Calculated properties

monoclinic Ga₂Sn₂O₅ [C2, no. 5]
functional: r²SCAN+rVV10
crystal density: 5.66 g/cm^3
E_coh: 4.71 eV per atom

tetragonal Fe₄ZnAl₅ [P4/m, no. 83]
functional: r2SCAN
crystal density: 5.50 g/cm^3
E_coh: 3.99 eV per atom
N(E_F): 0.287 per eV per atom

full-Heusler Co₂FeIn
functional: r2SCAN
crystal density: 9.14 g/cm^3
energy above the lowest-energy combination of other phases: 150 meV atom⁻¹
E_coh: 4.09 eV per atom
N(E_F): 0.60 per eV per atom

D019 Fe₃Sn
functional: r2SCAN
crystal density: 8.39 g/cm^3
energy above the lowest-energy combination of other phases: 68 meV atom⁻¹
E_coh: 4.23 eV per atom
N(E_F): 0.55 per eV per atom

monoclinic ordered CoI₀.₅Br₁.₅ [C2, no. 5]
functional: r²SCAN+U
crystal density: 4.05 g/cm^3
energy above the lowest-energy combination of other phases: 14 meV atom⁻¹

tetragonal ErMn₃B [P4mm, no. 99]
functional: r2SCAN
crystal density: 7.83 g/cm^3
N(E_F): 0.776 per eV per atom

MgCoSe3 [C2/m]
functional: r²SCAN+rVV10
crystal density: 5.46 g/cm^3
E_coh: 3.65 eV per atom

Co3TiS5 [C2/m]
functional: r²SCAN+rVV10
crystal density: 4.81 g/cm^3
energy above the lowest-energy combination of other phases: 73 meV atom⁻¹
E_coh: 4.71 eV per atom
N(E_F): 0.27 per eV per atom

tetragonal Ag₂CdGeO₄ [I-4, no. 82]
functional: r2SCAN
crystal density: 6.41 g/cm^3
energy above the lowest-energy combination of other phases: 54 meV atom⁻¹
E_coh: 3.79 eV per atom

orthorhombic AlMo₃N₅ [Pmm2, no. 25]
functional: r2SCAN
crystal density: 7.03 g/cm^3
E_coh: 5.66 eV per atom
N(E_F): 0.142 per eV per atom

tetragonal CoNi₂P [P-4, no. 81]
functional: r²SCAN+rVV10
crystal density: 8.17 g/cm^3
energy above the lowest-energy combination of other phases: 45 meV atom⁻¹
E_coh: 4.97 eV per atom
N(E_F): 0.59 per eV per atom

tetragonal Sr₆Pb₂NF [P4/mmm, no. 123]
functional: r²SCAN+rVV10
crystal density: 5.65 g/cm^3
energy above the lowest-energy combination of other phases: 44 meV atom⁻¹
E_coh: 3.66 eV per atom

tetragonal HfZr₂O₆ [I4₁/amd, no. 141]
functional: r2SCAN
crystal density: 5.92 g/cm^3
energy above the lowest-energy combination of other phases: 43 meV atom⁻¹
E_coh: 7.58 eV per atom

PdTe [P42/mmc]
functional: r2SCAN
crystal density: 7.12 g/cm^3
energy above the lowest-energy combination of other phases: 83 meV atom⁻¹
E_coh: 3.48 eV per atom
N(E_F): 0.14 per eV per atom
lab value: PdTe (P63/mmc): cohesive energy = 626 kJ/mol (heats of formation); PdTe (kotulskite, nickeline type, P63/mmc): density = 9.18 g/cm³

monoclinic MgSiO₂(CO₃) [P2₁, no. 4]
functional: r²SCAN+rVV10
crystal density: 2.65 g/cm^3
energy above the lowest-energy combination of other phases: 187 meV atom⁻¹
E_coh: 5.94 eV per atom

cubic La₃Rh₃Sb₄ [I-43d, no. 220]
functional: r2SCAN
crystal density: 8.15 g/cm^3
energy above the lowest-energy combination of other phases: 101 meV atom⁻¹
E_coh: 4.84 eV per atom
N(E_F): 0.69 per eV per atom

orthorhombic Eu₃Cu₂Se₄ [Pnnm, no. 58]
functional: r2SCAN
crystal density: 6.63 g/cm^3
energy above the lowest-energy combination of other phases: 136 meV atom⁻¹
E_coh: 4.22 eV per atom

monoclinic GeW₂S₆ [P2₁/c, no. 14]
functional: r²SCAN+rVV10
crystal density: 5.31 g/cm^3
energy above the lowest-energy combination of other phases: 40 meV atom⁻¹
E_coh: 5.07 eV per atom

MgZn3Se4 [I-42m]
functional: r2SCAN
crystal density: 4.72 g/cm^3
energy above the lowest-energy combination of other phases: 11 meV atom⁻¹
E_coh: 3.02 eV per atom

orthorhombic Cr₂GaGe [Cmcm, no. 63]
functional: r2SCAN
crystal density: 6.61 g/cm^3
energy above the lowest-energy combination of other phases: 120 meV atom⁻¹
E_coh: 3.38 eV per atom
N(E_F): 0.59 per eV per atom

cubic Ce₃HfO₈ [Pm-3m, no. 221]
functional: r2SCAN
crystal density: 7.91 g/cm^3
energy above the lowest-energy combination of other phases: 63 meV atom⁻¹
E_coh: 7.09 eV per atom

tetragonal MnAl₂ [I4/mmm, no. 139]
functional: r2SCAN
crystal density: 4.27 g/cm^3
E_coh: 3.69 eV per atom

hexagonal LaAuS [P6₃/mmc, no. 194]
functional: r²SCAN+rVV10
crystal density: 8.96 g/cm^3
energy above the lowest-energy combination of other phases: 160 meV atom⁻¹
E_coh: 5.29 eV per atom
N(E_F): 0.17 per eV per atom

HfFeSi3 [P63/mmc]
functional: r2SCAN
crystal density: 7.23 g/cm^3
energy above the lowest-energy combination of other phases: 339 meV atom⁻¹
E_coh: 5.18 eV per atom
N(E_F): 0.50 per eV per atom

orthorhombic MgMo₂O₅ [Cmcm, no. 63]
functional: r²SCAN+U
crystal density: 4.89 g/cm^3
energy above the lowest-energy combination of other phases: 95 meV atom⁻¹

tetragonal Ba₃B₂ [I4/mmm, no. 139]
functional: r2SCAN
crystal density: 3.52 g/cm^3
E_coh: 3.72 eV per atom
N(E_F): 0.33 per eV per atom

triclinic Cu₂NiWO₅ [P-1, no. 2]
functional: r²SCAN+U
crystal density: 6.07 g/cm^3
energy above the lowest-energy combination of other phases: 169 meV atom⁻¹

Ag2ScCl7 [P-1]
functional: r²SCAN+rVV10
crystal density: 3.38 g/cm^3
energy above the lowest-energy combination of other phases: 16 meV atom⁻¹
E_coh: 3.31 eV per atom

trigonal InGeSi [P-3, no. 147]
functional: r2SCAN
crystal density: 5.06 g/cm^3
E_coh: 3.61 eV per atom
N(E_F): 0.27 per eV per atom

rhombohedral CsMgSc₇Cr₈F₄₈ [R3m, no. 160]
functional: r²SCAN+U
crystal density: 3.08 g/cm^3
energy above the lowest-energy combination of other phases: 38 meV atom⁻¹

LuCoC [P42/mmc]
functional: r2SCAN
crystal density: 9.55 g/cm^3
energy above the lowest-energy combination of other phases: -31 meV atom⁻¹
N(E_F): 0.34 per eV per atom

GaHfSbO6 [P212121]
functional: r²SCAN+rVV10
crystal density: 7.74 g/cm^3
energy above the lowest-energy combination of other phases: 29 meV atom⁻¹
E_coh: 5.80 eV per atom